Simulation summary

According to rev-vdW-DF2, SiH3OC(CH3)(CHC(CH3)(O))/Mo(111) (remark: this method missed its lab check; a lower, chelated state may have been missed) has a binding energy to the surface (negative if bound) of -3.71 eV and an energy of formation from CH4(g), H2O(g), SiH4(g) and H2(g) of 1.44 eV. At the rev-vdW-DF2//r2SCAN+rVV10 level, 1,3-dimethylimidazol-2-ylidene adsorbed on bare α-MoO3(010) (coverage 0.77 per nm², intact) (remark: its spin isn't that in which it was relaxed; the program warned about an electronic state) shows a ΔE_ads (negative means binding) of -2.41 eV. At the optB88-vdW//rev-vdW-DF2 level, SiH2F2(ads) on Si-terminated MoSi2(112), tetragonal phase (remark: the same calculation in rev-vdW-DF2 missed its lab check) shows a binding energy to the surface (negative if bound) of -0.30 eV and a formation energy referenced to gas-phase HF, SiH4 and H2 of -2.89 eV. At the optB88-vdW//rev-vdW-DF2 level, CO adsorbed on the Al/Sc-terminated Al3Sc(111) surface (remark: the same calculation in rev-vdW-DF2 missed its lab check; some starts fell apart, so it may be short-lived) shows a binding energy to the surface (negative if bound) of -1.17 eV and a formation energy referenced to gas-phase CH4, H2O and H2 of 1.46 eV. According to RPBE-D3//r2SCAN+rVV10, atomic Br adsorbed on bare α-Al2O3(0001) (coverage 0.73 per nm²) (remark: not checked against measurements) has a ΔE_ads (negative means binding) of -1.44 eV and an energy of adsorption from half an isolated Br2 molecule of -0.32 eV. According to r2SCAN+rVV10, AlEt3 adsorbed on β-Si3N4(0001) with 6.0 NH2 and 6.0 NH per nm² (coverage 0.67 per nm², intact) (remark: not checked against measurements; counts from the monomer, though the vapour can be largely dimers) has a ΔE_ads (negative means binding) of -1.62 eV. At the rev-vdW-DF2 level, CF2 adsorbate on θ-TaN(0001) with 100% NH occupancy of the next N layer sites (coverage 1.12 per nm², intact) (remark: not checked against measurements; an idealized termination; at best metastable, as a reacted form is lower in r2SCAN+rVV10; a bond of the surface opens) shows a ΔE_ads (negative means binding) of -1.72 eV. According to r2SCAN+rVV10, iPrOH adsorbed on Ir(111), with a quarter layer of O in fcc hollows (2×2) (coverage 0.98 per nm², intact) (remark: not checked against measurements) has a ΔE_ads (negative means binding) of -1.23 eV. According to RPBE//rev-vdW-DF2, cyclo[CH(CH2CH3)CH2CH2CH2CH2] adsorbed on Rh(111) (remark: the same calculation in rev-vdW-DF2 missed its lab check) has a binding energy to the surface (negative if bound) of 0.46 eV and an energy of formation from CH4(g) and H2(g) of 6.12 eV. At the RPBE-D3//r2SCAN+rVV10 level, (2,4-dimethylpentadienyl)(ethylcyclopentadienyl)ruthenium adsorbed on amorphous SiO2 with 4.1 F per nm² (coverage 0.69 per nm², intact) (remark: not checked against measurements; one small patch, and a learned potential made the glass; the surface is metastable, as it has a lower form) shows a ΔE_ads (negative means binding) of -0.70 eV. According to ωB97M-V//r2SCAN+rVV10, the C2H6/monoclinic ZrO2(-111) adsorption system, bare surface (coverage 0.75 per nm², intact) has a ΔE_ads (negative means binding) of -0.44 eV. According to HSE06-D3//r2SCAN+rVV10, GaMe3 adsorbed on fluorinated monoclinic HfO2(-111), with 18.3 F per nm² (coverage 0.76 per nm², intact) (remark: not checked against measurements; the surface is metastable, as it has a lower form) has a ΔE_ads (negative means binding) of -0.67 eV. According to rev-vdW-DF2//r2SCAN+rVV10, Si(OEt)4 adsorbed on bare Ge(100), with buckled dimers (p(2×2)) (coverage 0.78 per nm², intact) (remark: the same calculation in r2SCAN+rVV10 missed its lab check) has a ΔE_ads (negative means binding) of -1.06 eV. At the r2SCAN+rVV10//rev-vdW-DF2 level, CH3Cl adsorbed on Si-terminated ZrSi2(021) (axes c < a < b) (remark: the same calculation in rev-vdW-DF2 missed its lab check) shows a binding energy to the surface (negative if bound) of -0.48 eV and a formation energy referenced to gas-phase CH4, HCl and H2 of 0.46 eV. According to HSE06-D3//r2SCAN+rVV10, HF adsorbed at the fluorinated (10-10) face of wurtzite ZnO, 11.9 F per square nanometre (coverage 0.75 per nm², intact) (remark: not checked against measurements; the surface is metastable, as it has a lower form; at best metastable, as a reacted form is lower in r2SCAN+rVV10) has a ΔE_ads (negative means binding) of -0.43 eV. At the HSE06-D3//r2SCAN+rVV10 level, HfBr4/a-Si2N2O (surface groups per nm²: 1.7 NH2, 3.4 OH, 3.4 NH) (coverage 0.85 per nm², intact) (remark: not checked against measurements; one small patch, and a learned potential made the glass; the surface is metastable, as it has a lower form) shows a ΔE_ads (negative means binding) of -1.91 eV. According to rev-vdW-DF2//r2SCAN+rVV10, SiH2(NHtBu)2 adsorbed on Si(100)-(2×1), with one F on each dimer atom (coverage 0.42 per nm², intact) (remark: not checked against measurements) has a ΔE_ads (negative means binding) of -0.53 eV. At the r2SCAN+rVV10//rev-vdW-DF2 level, Al(acac)I2 adsorbed on Al-terminated θ-CuAl2(001) (acac: acetylacetonate) (remark: the same calculation in rev-vdW-DF2 missed its lab check; an adsorbate has partly split) shows a binding energy to the surface (negative if bound) of -2.29 eV and a formation energy (reference states: Al(s), CH4(g), H2O(g), HI(g), H2(g)) of -0.42 eV. According to r2SCAN+rVV10, H2Se adsorbed on TiN(111), with a full layer of NH in the places of the next N (coverage 1.08 per nm², intact) (remark: not checked against measurements; an idealized termination) has a ΔE_ads (negative means binding) of -0.26 eV. According to rev-vdW-DF2//r2SCAN+rVV10, Si0.5Ge0.5(100) with OH on each dimer's Si and H on its Ge, on alternate sides of the row, with adsorbed HCl (coverage 0.82 per nm², intact) (remark: not checked against measurements; one random arrangement of the alloy) has a ΔE_ads (negative means binding) of -0.48 eV. At the vdW-DF2 level, Zr(NMe2)4 adsorbed on bare RuAl(110) (coverage 1.00 per nm², intact) (remark: the same calculation in r2SCAN+rVV10 missed its lab check) shows a ΔE_ads (negative means binding) of -1.72 eV. At the rev-vdW-DF2 level, TiCl3 adsorbed on Si-terminated C49-TiSi2(021) (axes a < c < b) (remark: this method missed its lab check; the surface itself rearranges) shows a binding energy to the surface (negative if bound) of -2.46 eV and a formation energy relative to Ti(s), HCl(g) and H2(g) of -5.13 eV. According to RPBE//rev-vdW-DF2, NO on Co/Si-terminated CoSi(100) with 15.4 preadsorbed Si atoms per nm² (1.17 nm² cell) (remark: the same calculation in rev-vdW-DF2 missed its lab check on clean surfaces; the surface itself rearranges) has a binding energy to the surface (negative if bound) of -1.89 eV and a change in adsorbate binding energy from the clean surface (positive = weakened, negative = strengthened) of 0.20 eV. At the rev-vdW-DF2//r2SCAN+rVV10 level, GaMe3 adsorbed on hydroxylated rutile SnO2(110), with 4.7 terminal OH and 4.7 bridging OH per nm² (coverage 0.78 per nm², intact) (remark: not checked against measurements; depends on the slab's thickness) shows a ΔE_ads (negative means binding) of -0.65 eV. At the RPA@PBEsol//r2SCAN+rVV10 level, H2S/hexagonal La2O3(0001) (clean) (coverage 0.83 per nm², intact) (remark: not checked against measurements; at best metastable, as a reacted form is lower in r2SCAN+rVV10) shows a ΔE_ads (negative means binding) of -0.30 eV. At the r2SCAN+rVV10//rev-vdW-DF2 level, Si2H6 adsorbed on the (10-12) facet of NbSi2 with Si as the terminating layer (remark: the same calculation in rev-vdW-DF2 missed its lab check; some starts fell apart, so it may be short-lived) shows a binding energy to the surface (negative if bound) of -1.00 eV and an energy of formation from SiH4(g) and H2(g) of -0.88 eV. According to HSE06-D3//r2SCAN+rVV10, acetic acid adsorbed on bare bixbyite Y2O3(111) (coverage 0.52 per nm², intact) (remark: at best metastable, as a reacted form is lower in r2SCAN+rVV10) has a ΔE_ads (negative means binding) of -1.64 eV. According to rev-vdW-DF2, H2O on H-covered Co(0001) (θ_H = 1 ML, fcc hollows) (coverage 1.19 per nm², intact) (remark: not checked against measurements) has a ΔE_ads (negative means binding) of -0.12 eV. At the rev-vdW-DF2//r2SCAN+rVV10 level, acetic acid adsorbed on GaN(0001), with NH2 on three in four of the top Ga atoms and NH3 on the rest (coverage 0.95 per nm², intact) (remark: not checked against measurements; the slab has an unscreened polarization field; at best metastable, as a reacted form is lower in r2SCAN+rVV10) shows a ΔE_ads (negative means binding) of -0.55 eV. At the vdW-DF2 level, MgCp2 adsorbed on bare Cu(111) (coverage 1.14 per nm², intact) (remark: the same calculation in r2SCAN+rVV10 missed its lab check; partly dissociated, with a bond stretched by over 18%; at best metastable, as a reacted form is lower in r2SCAN+rVV10) shows a ΔE_ads (negative means binding) of -0.26 eV. At the r2SCAN+rVV10//rev-vdW-DF2 level, CO on CO-precovered Ru(0001) (precoverage 7.9 nm⁻²) (1.02 nm² cell) (remark: the same calculation in rev-vdW-DF2 missed its lab check on clean surfaces) shows a binding energy to the surface (negative if bound) of -1.89 eV and a change in adsorbate binding energy from the clean surface (positive = weakened, negative = strengthened) of 0.33 eV. According to rev-vdW-DF2, SiCl3F adsorbed on the Ni/Si-terminated NiSi(111) surface (remark: this method missed its lab check) has a binding energy to the surface (negative if bound) of -0.39 eV and an energy of formation from HF(g), SiH4(g), HCl(g) and H2(g) of -4.03 eV.